At the r²SCAN+rVV10//rev-vdW-DF2 level, the reaction Si3H8* + Cl* → SiH3SiH2SiH2* + HCl* on Si-terminated ZrSi2(021) (axes c < a < b) (remark: the same calculation in rev-vdW-DF2 missed its lab check; a pose with a barely broken bond is lower; a lower minimum lies just before the saddle; probably too high; only an estimate, as no saddle converged; further bonds break past the saddle) shows an activation energy relative to the separately adsorbed reactants of 0.78 eV.
At the optB88-vdW//rev-vdW-DF2 level, the reaction of adsorbed cyclo[CCH₂CH₂CH(O)CHCH₂CH₂CH] with adsorbed O to adsorbed cyclo[CCH(O)CH₂CH₂CCHCH₂CH₂] and OH on Ru(0001) (remark: the same calculation in rev-vdW-DF2 missed its lab check) shows an activation energy relative to the separately adsorbed reactants of 1.42 eV.
According to optB88-vdW//rev-vdW-DF2, the reaction NiCl2* + SiCl3* → NiCl* + SiCl4* on Ni/Si-terminated NiSi(111) (remark: the same calculation in rev-vdW-DF2 missed its lab check; a lower minimum lies just before the saddle; further bonds break past the saddle; the top lies below the separated reactants or products) has an activation energy relative to the separately adsorbed reactants of 0.40 eV.
According to optB88-vdW//rev-vdW-DF2, the conversion of adsorbed AlH₂ and adsorbed NiCl₂ into adsorbed AlH₂Cl and adsorbed NiCl on Al/Ni-terminated NiAl(110) (remark: the same calculation in rev-vdW-DF2 missed its lab check; the saddle is only one stage's, and another may be higher; DFT didn't follow the whole path) has an activation energy relative to the separately adsorbed reactants of 0.15 eV.
At the optB88-vdW//rev-vdW-DF2 level, the reaction RhCl(PF3)2* + SiH3* → Rh(PF3)2* + SiH3Cl* on Si-terminated MnP-type RhSi(011) (axes b < a < c) (remark: the same calculation in rev-vdW-DF2 missed its lab check) shows an activation energy relative to the separately adsorbed reactants of 0.85 eV.
According to rev-vdW-DF2, Al(N(CH₃)₂)3* + RhCl(CO)₂* → Al(N(CH₃)₂)3Cl* + Rh(CO)₂* on the Al/Rh-terminated RhAl(110) surface (remark: this method missed its lab check) has an activation energy relative to the separately adsorbed reactants of 1.07 eV.
At the rev-vdW-DF2 level, the elementary step HI(ads) + F(ads) → HF(ads) + I(ads) on W(110) (remark: this method missed its lab check) shows an activation energy relative to the separately adsorbed reactants of 0.09 eV.
At the optB88-vdW//rev-vdW-DF2 level, the formation of Ta(CH₃)(NH₂)Cl₂* and CH₄* from Ta(CH₃)₂(NH₂)Cl₂* and H* on the nitrogen-terminated (101̄1) facet of ε-TaN (remark: the same calculation in rev-vdW-DF2 missed its lab check) shows an activation energy relative to the separately adsorbed reactants of 1.44 eV.
At the RPBE//rev-vdW-DF2 level, the elementary step CCH₂CHCCCH₂CHC* + O* → CCHCH₂CCCHCHC* + OH* on Ir(111) shows an activation energy relative to the separately adsorbed reactants of 1.21 eV.
At the r²SCAN+rVV10//rev-vdW-DF2 level, the elementary step Rh(CH₃)(CO)₂* + H* → Rh(CO)₂* + CH₄* on Rh(111) (remark: the same calculation in rev-vdW-DF2 missed its lab check; the slab's lower magnetic state isn't used) shows an activation energy relative to the separately adsorbed reactants of 1.19 eV.
At the optB88-vdW//rev-vdW-DF2 level, the β-Mo₂N(001) surface reaction NH₃(ad) + Cl(ad) → NH₂(ad) + HCl(ad) (Mo/N termination) (remark: the same calculation in rev-vdW-DF2 missed its lab check; the program warned about an electronic state; the top lies below the separated reactants or products) shows an activation energy relative to the separately adsorbed reactants of 1.74 eV.
At the RPBE//rev-vdW-DF2 level, the conversion of adsorbed IrCl(CO)₃ and adsorbed AlI₂ into adsorbed Ir(CO)₃ and adsorbed AlClI₂ on Al/Ir-terminated IrAl(110) (remark: only an estimate, as no saddle converged) shows an activation energy relative to the separately adsorbed reactants of 0.13 eV.